First-principles data

compound & case & functional & remark & result \\
\hline
amorphous indium gallium zinc oxide with an atomic ratio of In:Ga:Zn = 2:3:1 & Ga atom (neighbours O at 1.87, 1.90, 1.93 and 1.97 Å; H at 1.69 Å; nearest metal Ga at 2.91 Å; 1.69 Å from the defect) at an O vacancy holding one H (charge +1; as H on metal; the missing O was bonded to 1 In and 2 Ga; nearest metals Ga at 2.0 Å, In at 2.0 Å, Ga at 2.4 Å, Ga at 3.5 Å and Zn at 3.5 Å) & LAK on r²SCAN geometries & such values missed their lab check; a learned potential made the glass & quadrupole coupling C_Q of ⁷¹Ga 15.2 MHz; field-gradient asymmetry η 0.39 \\
amorphous Ga-Zn oxide (Ga:Zn = 5:1) & Ga atom (neighbours O at 1.82, 1.83, 1.88 and 2.03 Å; nearest metal Ga at 2.73 Å; 1.92 Å from the defect) at an O vacancy (charge +2; the missing O was bonded to 3 Ga and 1 Zn; nearest metals Ga at 1.9 Å, Zn at 2.4 Å, Ga at 2.4 Å, Ga at 2.5 Å and Ga at 3.2 Å) & LAK on r²SCAN geometries & such values missed their lab check; a learned potential made the glass & quadrupole coupling C_Q of ⁷¹Ga 40.8 MHz; field-gradient asymmetry η 0.25 \\
amorphous indium gallium zinc oxide with an atomic ratio of In:Ga:Zn = 2:1:1 & Ga atom (bonded to 4 O at 1.80 to 1.90 Å), quenched structure 3, no defects & HSE06 on r²SCAN geometries & such values missed their lab check; a learned potential made the glass & quadrupole coupling C_Q of ⁷¹Ga 17.8 MHz \\
low-density a-InGaZnO₄ model with ρ = 5.24 g·cm⁻³ & Ga atom (bonded to 4 O; 3.35 Å from the defect) at an O vacancy holding two H (charge 0; as two H on metals; the missing O was bonded to 2 In and 2 Zn; nearest metals Zn at 2.1 Å, In at 2.2 Å, Zn at 2.6 Å, In at 3.2 Å and Ga at 3.4 Å) & r²SCAN & such values missed their lab check; a learned potential made the glass; includes a lasting rearrangement of the glass & quadrupole coupling C_Q of ⁷¹Ga -14.9 MHz; field-gradient asymmetry η 0.37 \\
amorphous indium gallium zinc oxide with an atomic ratio of In:Ga:Zn = 4:2:3 & Ga atom (bonded to 5 O; 3.55 Å from the defect) at an O vacancy (charge +2; the missing O was bonded to 2 In and 2 Ga; nearest metals Ga at 2.3 Å, In at 2.3 Å, Ga at 2.6 Å, In at 2.6 Å and In at 3.4 Å) & r²SCAN & such values missed their lab check; a learned potential made the glass & quadrupole coupling C_Q of ⁷¹Ga -21.5 MHz; field-gradient asymmetry η 0.29 \\
amorphous indium gallium zinc oxide with an atomic ratio of In:Ga:Zn = 2:2:1 & Ga atom (bonded to 4 O; 3.11 Å from the defect) at interstitial H (charge -1; as H on metal; nearest metals Zn at 1.8 Å, In at 1.8 Å, Ga at 2.5 Å, Ga at 3.1 Å and In at 3.2 Å) & r²SCAN & such values missed their lab check; a learned potential made the glass; usually not the lowest form at this charge & quadrupole coupling C_Q of ⁷¹Ga 27.0 MHz; field-gradient asymmetry η 0.11 \\
amorphous indium gallium zinc oxide with an atomic ratio of In:Ga:Zn = 5:1:6 & Ga atom (bonded to 4 O; 2.87 Å from the defect) at interstitial H (charge +1; as a hydroxyl; nearest metals Zn at 2.2 Å, Zn at 2.5 Å, In at 2.6 Å, In at 2.7 Å and Ga at 2.9 Å) & r²SCAN & such values missed their lab check; a learned potential made the glass & quadrupole coupling C_Q of ⁷¹Ga 9.0 MHz; field-gradient asymmetry η 0.61 \\
amorphous indium gallium zinc oxide with an atomic ratio of In:Ga:Zn = 1:1:2 & Ga atom (with a share of the trapped electrons; neighbours O at 1.86, 1.93 and 1.99 Å; nearest metal Zn at 2.39 Å; 4.5 Å from the defect) at an O vacancy holding one H (charge -1; as H on metal; the missing O was bonded to 1 Ga and 2 Zn; nearest metals Zn at 1.6 Å, Zn at 1.9 Å, Ga at 2.0 Å, Zn at 2.9 Å and Ga at 3.3 Å) & HSE06 on r²SCAN geometries & such values missed their lab check; a learned potential made the glass; it may ionize in a larger cell; metals trap two of the electrons, and in HSE06 such forms are almost never as stable as charge +1 & quadrupole coupling C_Q of ⁷¹Ga -29.4 MHz; field-gradient asymmetry η 0.29 \\
amorphous indium gallium zinc oxide with an atomic ratio of In:Ga:Zn = 1:3:6 & Ga atom (bonded to 4 O at 1.79 to 1.88 Å), quenched structure 2, no defects & r²SCAN & such values missed their lab check; a learned potential made the glass; the sign means little, as η is near 1 & quadrupole coupling C_Q of ⁷¹Ga -13.3 MHz; field-gradient asymmetry η 0.94 \\
non-crystalline Ga-Zn oxide of metal composition Ga:Zn = 2:1 & Ga atom (bonded to 4 O; 3.16 Å from the defect) at an O vacancy holding two H (charge +2; as one H on metal and a hydroxyl; the missing O was bonded to 3 Ga; nearest metals Ga at 1.6 Å, Ga at 2.0 Å, Ga at 2.3 Å, Zn at 3.1 Å and Ga at 3.2 Å) & HSE06 on r²SCAN geometries & such values missed their lab check; a learned potential made the glass & quadrupole coupling C_Q of ⁷¹Ga 19.0 MHz \\
non-crystalline Ga-Zn oxide of metal composition Ga:Zn = 1:1 & Ga atom (neighbours O at 1.81, 1.81, 1.83 and 1.88 Å; nearest metal Zn at 2.93 Å; 2.37 Å from the defect) at interstitial H (charge +1; as a hydroxyl; nearest metals Ga at 2.4 Å, Ga at 2.5 Å, Ga at 2.5 Å, Zn at 2.6 Å and Zn at 2.7 Å) & r²SCAN & such values missed their lab check; a learned potential made the glass & quadrupole coupling C_Q of ⁷¹Ga 15.5 MHz; field-gradient asymmetry η 0.74 \\
amorphous indium gallium zinc oxide with an atomic ratio of In:Ga:Zn = 2:1:3 & Ga atom (bonded to 4 O; 3.52 Å from the defect) at an O vacancy holding two H (charge +2; as one H on metal and a hydroxyl; the missing O was bonded to 1 In and 2 Zn; nearest metals Zn at 1.9 Å, In at 2.2 Å, Zn at 2.4 Å, In at 3.1 Å and Zn at 3.6 Å) & LAK on r²SCAN geometries & such values missed their lab check; a learned potential made the glass & quadrupole coupling C_Q of ⁷¹Ga 12.7 MHz \\
non-crystalline In-Ga oxide of metal composition In:Ga = 1:5 & Ga atom (bonded to 4 O; 3.33 Å from the defect) (the higher in coupling of 2 such) at an O vacancy (charge +2; the missing O was bonded to 3 Ga; nearest metals Ga at 2.0 Å, Ga at 2.1 Å, Ga at 2.5 Å, In at 3.0 Å and Ga at 3.3 Å) & r²SCAN & such values missed their lab check; a learned potential made the glass & quadrupole coupling C_Q of ⁷¹Ga 17.0 MHz; field-gradient asymmetry η 0.60 \\
amorphous In-Ga oxide (In:Ga = 1:1) & Ga atom (bonded to 5 O at 1.89 to 2.12 Å), defect-free, quenched sample 2 & LAK on r²SCAN geometries & such values missed their lab check; a learned potential made the glass & quadrupole coupling C_Q of ⁷¹Ga -14.8 MHz \\
non-crystalline Ga-Zn oxide of metal composition Ga:Zn = 1:2 & Ga atom (bonded to 4 O at 1.79 to 1.92 Å), quenched structure 2, no defects & r²SCAN & such values missed their lab check; a learned potential made the glass & quadrupole coupling C_Q of ⁷¹Ga 19.3 MHz; field-gradient asymmetry η 0.59 \\
amorphous form of Ga₂O₃ & Ga atom (bonded to 4 O; to 5 O without the defect; 3.24 Å from the defect) at interstitial H (charge -1; as a hydroxyl; nearest metals Ga at 2.4 Å, Ga at 2.4 Å, Ga at 2.5 Å, Ga at 2.8 Å and Ga at 3.2 Å) & r²SCAN & such values missed their lab check; a learned potential made the glass; metals trap two of the electrons, and in HSE06 such forms are almost never as stable as charge +1; includes a lasting rearrangement of the glass; the sign means little, as η is near 1 & quadrupole coupling C_Q of ⁷¹Ga 19.3 MHz; field-gradient asymmetry η 0.92 \\
non-crystalline In-Ga oxide of metal composition In:Ga = 3:1 & Ga atom (bonded to 4 O; 3.17 Å from the defect) at an O vacancy (charge +2; the missing O was bonded to 1 In and 2 Ga; nearest metals Ga at 2.0 Å, Ga at 2.1 Å, In at 2.2 Å, Ga at 3.2 Å and In at 3.2 Å) & LAK on r²SCAN geometries & such values missed their lab check; a learned potential made the glass & quadrupole coupling C_Q of ⁷¹Ga 19.4 MHz \\
amorphous In-Ga-Zn oxide (In:Ga:Zn = 1:4:1) & Ga atom (bonded to 4 O; 3.92 Å from the defect) at an O vacancy holding two H (charge +2; as one H on metal and a hydroxyl; the missing O was bonded to 1 In and 2 Ga; nearest metals Ga at 1.6 Å, Ga at 2.0 Å, In at 2.6 Å, Ga at 3.2 Å and Ga at 3.3 Å) & LAK on r²SCAN geometries & such values missed their lab check; a learned potential made the glass & quadrupole coupling C_Q of ⁷¹Ga 11.2 MHz \\
amorphous indium gallium zinc oxide with an atomic ratio of In:Ga:Zn = 1:2:1 & Ga atom (bonded to 4 O and 1 H; to 4 O without the defect; 1.75 Å from the defect) at an O vacancy holding one H (charge -1; as H on metal; the missing O was bonded to 1 In, 2 Ga and 1 Zn; nearest metals Ga at 1.8 Å, In at 2.0 Å, In at 2.2 Å, Zn at 2.5 Å and In at 3.2 Å) & r²SCAN & such values missed their lab check; a learned potential made the glass; the structure isn't a minimum in HSE06; metals trap two of the electrons, and in HSE06 such forms are almost never as stable as charge +1 & quadrupole coupling C_Q of ⁷¹Ga 11.6 MHz; field-gradient asymmetry η 0.57 \\
amorphous In-Ga-Zn oxide (In:Ga:Zn = 3:2:1) & Ga atom (bonded to 5 O; 3.49 Å from the defect) at an O vacancy (charge +2; the missing O was bonded to 2 In and 2 Ga; nearest metals In at 2.2 Å, Ga at 2.2 Å, Ga at 2.3 Å, In at 2.4 Å and In at 3.0 Å) & HSE06 on r²SCAN geometries & such values missed their lab check; a learned potential made the glass; includes a lasting rearrangement of the glass & quadrupole coupling C_Q of ⁷¹Ga 32.7 MHz \\
non-crystalline In-Ga oxide of metal composition In:Ga = 1:2 & Ga atom (bonded to 4 O; 3.28 Å from the defect) at an O vacancy holding one H (charge +1; as H on metal; the missing O was bonded to 4 In; nearest metals In at 2.1 Å, In at 2.2 Å, In at 2.3 Å, Ga at 3.3 Å and In at 3.6 Å) & LAK on r²SCAN geometries & such values missed their lab check; a learned potential made the glass & quadrupole coupling C_Q of ⁷¹Ga 4.4 MHz \\
amorphous In-Ga-Zn oxide (In:Ga:Zn = 1:3:2) & Ga atom (bonded to 4 O at 1.81 to 1.90 Å) (the lower in coupling of 2 such), defect-free, quenched sample 7 & LAK on r²SCAN geometries & such values missed their lab check; a learned potential made the glass & quadrupole coupling C_Q of ⁷¹Ga 10.5 MHz \\
amorphous indium gallium zinc oxide with an atomic ratio of In:Ga:Zn = 1:1:4 & Ga atom (neighbours O at 1.84, 1.84 and 1.87 Å; H at 1.61 Å; nearest metal Zn at 3.19 Å; 1.61 Å from the defect) at an O vacancy holding two H (charge 0; as two H on metals; the missing O was bonded to 2 Ga and 1 Zn; nearest metals Zn at 1.9 Å, Ga at 1.9 Å, Ga at 2.1 Å, Ga at 3.0 Å and Ga at 3.1 Å) & r²SCAN & such values missed their lab check; a learned potential made the glass; includes a lasting rearrangement of the glass & quadrupole coupling C_Q of ⁷¹Ga -7.7 MHz; field-gradient asymmetry η 0.45 \\
non-crystalline In-Ga oxide of metal composition In:Ga = 2:1 & Ga atom (bonded to 4 O; 3.44 Å from the defect) at an O vacancy (charge +2; the missing O was bonded to 3 In and 1 Ga; nearest metals In at 2.1 Å, Ga at 2.1 Å, In at 2.4 Å, In at 2.7 Å and Ga at 3.1 Å) & HSE06 on r²SCAN geometries & such values missed their lab check; a learned potential made the glass & quadrupole coupling C_Q of ⁷¹Ga 29.1 MHz \\